1. clean TiN(100) slab, surface Ti atom (bonded to 5 N and H; 0.1 Å below the adsorbate-free surface's top heavy atom) beside the adsorbed product of the step SiH2(NEt2)2 → SiH2(NEt2)* + NEt2*, 0.86 nm⁻² coverage: r2SCAN+rVV10 (remark: the program warned about the relaxation's electronic state; the product may have lower forms) d_min(Ti–N) 2.01 Å, longest Ti-N bond distance 2.28 Å, r(Ti-H) 2.16 Å